Simulation summary

DFT-PBEsol predicts that TaLuO₄ (space group I4₁/a) has a formation energy per atom of -3.3 eV per atom. DFT (r2SCAN) predicts that a substitutional scandium impurity at the strontium site in infinite-layer CuSrO₂ (space group P4/mmm) (1-in-8 replacement) has a substitutional energy of -1.6 eV. DFT (r2SCAN) gives a substitutional lutetium impurity at the scandium site in In₃Zn₃Sc₂ (space group Pmmm) (1-in-8 replacement) a substitutional energy of 0.1 eV. SevenNet-l3i5 (machine-learned potential) gives L12 GaFe₃ a bulk modulus K of 178 GPa.